Calculated properties

Calculations on interstitial H near the interface of HfO2/SiO2 on Si0.75Ge0.25(001) strained to Si (0.6 Å into the amorphous SiO2 from interface 4, the lower (001) face of Si0.75Ge0.25 against SiO2, bonded to 2 Si at charge +1, bonded to 1 Si at charge -1) with HSE06 (remark: one site in one model; a metastable level; its depth differs with its charge; this method missed its lab check) yield an E_t − E_v (+1/-1), Si₀.₇₅Ge₀.₂₅ of 0.43 eV.
With TASK, we obtain for interstitial H near the interface of SiO₂ on Si₀.₇₅Ge₀.₂₅(110) strained to Si (within amorphous SiO₂, 5.2 Å off interface 2, attached to 1 O in charge state q = +1, to 1 Si in charge state q = -1) (remark: one site in one model; a metastable level in HSE06; its depth differs with its charge; the same calculation in HSE06 missed its lab check) an E_t − E_v (0/-1), Si₀.₇₅Ge₀.₂₅ of 0.09 eV.